Computed values

compound & case & method & remark & result \\
\hline
a-SiO$_{2}$ substrate with 4.1 Si-CH$_{3}$ sites per square nanometre & reaction C-H* + RuO4 → C-(RuO4·H)*, 1.45 nm² cell & ωB97M-V//r2SCAN+rVV10 & r2SCAN+rVV10 missed its lab check on barriers; a lower, reacted state exists; may include the release of crowding strain; one patch of a glass that a learned potential made; the slab may have a lower form & activation energy from the adsorbed state 1.36 eV \\
otherwise H-saturated Si(110) & reaction GeH4(g) → GeH3* + H* (dissociative adsorption) at two top atoms that surface each other across a trough (bare Si and bare Si), 1.25 nm² cell & rev-vdW-DF2//r2SCAN+rVV10 & r2SCAN+rVV10 missed its lab check on barriers; a barrierless path may exist; the saddle may be that of another motion & activation barrier relative to the adsorbed state 0.01 eV; relative energy of the transition state (zero = separated reactants) -0.27 eV; E$_{a}$,rev 2.20 eV; overall energy barrier (largest rise from any state to a later one) 0.01 eV \\
otherwise H-saturated Ge(110) & reaction SiCl4(g) → SiCl3* + Cl* (dissociative adsorption) at two bonded surface atoms (bare Ge and bare Ge), 1.36 nm² cell & RPBE//r2SCAN+rVV10 & r2SCAN+rVV10 missed its lab check on barriers & activation barrier relative to the adsorbed state 0.89 eV; relative energy of the transition state (zero = separated reactants) 1.13 eV; E$_{a}$,rev 1.39 eV; overall energy barrier (largest rise from any state to a later one) 1.13 eV \\
hydrogenated amorphous silicon, with 10% H (modelled as H12Si108) & reaction Si-Si + NH3 → Si-NH2 + H-Si of one molecule with one Si-Si bond, mean over 3 typical bonds & r2SCAN+rVV10 & barely checked against measurements; a learned potential made the glass; probably about 0.2 eV too low, to judge by coupled cluster on molecules; many such bonds gave no path; at some sites a higher saddle may lie on the way; at some sites it includes the molecule's move from another atom, where it may react more easily & ΔE‡ relative to the molecule's lowest minimum beside the bond 2.57 eV \\
amorphous HfO2 with 6.7 OH per nm² & reaction C4H4N* + H* → pyrrole at a full inhibitor layer of pyrrole (bound by pyrrole + OH* → C4H4N* + H2O; 3.3 per nm²), 1.19 nm² cell & r2SCAN+rVV10 & this method missed its lab check on layers' densities and losses; one patch of a glass that a learned potential made & activation barrier 0.59 eV; heat of reaction at the DFT energy level (ΔE), to adsorbed products 0.27 eV; reaction energy ΔE, products fully separated 1.05 eV; product desorption energy 0.79 eV \\
bare Mo(110) & reaction Hf(OiPr)4 → C12H27HfO4* + H* (by C-H scission; Hf(OiPr)4 = tetraisopropoxohafnium), 1.54 nm² cell & optB88-vdW//r2SCAN+rVV10 & r2SCAN+rVV10 missed its lab check on barriers & activation energy from the adsorbed state 0.69 eV; ΔE$_{TS}$ (vs. separated reactants) -2.68 eV \\
otherwise H-saturated Si(110) & reaction I* + H* → HI(g) (recombinative desorption) at two bonded surface atoms (Ge-I and Ge-H), 1.25 nm² cell & HSE06-D3(BJ)//r2SCAN+rVV10 with a ωB97M-V cluster correction & r2SCAN+rVV10 missed its lab check on barriers & activation energy 2.15 eV; E$_{a}$,rev (from adsorbed products) 0.09 eV; overall kinetic barrier for reaction and desorption (largest cumulative climb between any state and a later one) 2.57 eV \\
amorphous Si$_{3}$N$_{4}$ with surface densities of 4.3 NH$_{2}$ and 4.3 NH per nm² & reaction N-H* + ZrCp(NMe2)3 → N-Zr(NMe2)3* + CpH (ZrCp(NMe2)3 = (cyclopentadienyl)tris(dimethylamido)zirconium), 1.16 nm² cell & r2SCAN+rVV10 & this method missed its lab check on barriers; its edge-sharing tetrahedra may be unusually reactive; one patch of a glass that a learned potential made; the slab has a lower form & activation energy from the adsorbed state 1.44 eV; ΔE$_{TS}$ (vs. separated reactants) 0.35 eV \\
W(110) with a (2×1) overlayer of 0.5 ML O in threefold hollow sites & reaction aniline → C6H6N* + H* (by C-H scission, with the H going to the surface's O), 1.13 nm² cell & RPBE//r2SCAN+rVV10 & r2SCAN+rVV10 missed its lab check on barriers & activation energy from the adsorbed state 1.46 eV; ΔE$_{TS}$ (vs. separated reactants) 1.52 eV \\
native copper oxide modeled as Cu$_{2}$O(100) with 5.6 bridging OH nm⁻² & reaction O-H* + MoO2Br2 → O-MoO2Br* + HBr, 1.43 nm² cell & r2SCAN+rVV10 & this method missed its lab check on barriers; an electron probably moves on adsorption; the path was followed in a higher electronic state & activation energy from the adsorbed state 0.85 eV \\
bilayer-stepped 4H-SiC(000$\bar{1}$), otherwise H-saturated & reaction H2O(g) → OH* + H* (dissociative adsorption; OH goes to the Si atom and H to the C atom) at an atom of a step's edge and the lower terrace's nearest (bare Si and bare C), 2.62 nm² cell & r2SCAN+rVV10 & this method missed its lab check on barriers; no saddle was found & barrier height with respect to the start of the path 0.00 eV \\
amorphous Al$_{2}$O$_{3}$ with 7.2 OH/nm² & reaction triazole → C2H2N3* + H* (by N-H scission; triazole = 1,2,4-triazole), 1.11 nm² cell & rev-vdW-DF2//r2SCAN+rVV10 & r2SCAN+rVV10 missed its lab check on barriers; includes a surface proton's move; one patch of a glass that a learned potential made; other bonds change too; the slab has a lower form & activation energy from the adsorbed state 0.83 eV \\
hydroxylated monoclinic ZrO2(-111), with 4.5 bridging OH per nm², carrying the product of O-H* + RuO4 → O-RuO3(OH)* & reaction RuO3(OH)* + H2 → (RuO3(OH)·H2)* (with its H-H bond parted), 1.33 nm² cell & HSE06-D3(BJ)//r2SCAN+rVV10 & not checked against measurements & activation energy from the adsorbed state 0.12 eV; ΔE$_{TS}$ (vs. separated reactants) 0.01 eV; reaction energy from the separated reactants to the adsorbed products -4.13 eV \\
clean (111) facet of Pt & reaction SiMe2(NMe2)2 → SiMe2(NMe2)* + NMe2* (SiMe2(NMe2)2 = bis(dimethylamino)dimethylsilane), 1.07 nm² cell & RPBE//r2SCAN+rVV10 & r2SCAN+rVV10 missed its lab check on barriers; its electronic state is in doubt & activation energy from the adsorbed state 1.07 eV; ΔE$_{TS}$ (vs. separated reactants) 1.97 eV \\
bare TiN(100) & reaction Ru(EtCp)(dmpd) → Ru(dmpd)* + EtCp* (Ru(EtCp)(dmpd) = (2,4-dimethylpentadienyl)(ethylcyclopentadienyl)ruthenium) at a full inhibitor layer of pyridine (bound by pyridine → C5H4N* + ½ H2; 4.5 per nm²), less one molecule per cell,, 1.78 nm² cell & optB88-vdW//r2SCAN+rVV10 & not checked against measurements; from a constrained structure, not a true saddle; its electronic state is in doubt & activation energy from the adsorbed state 6.29 eV \\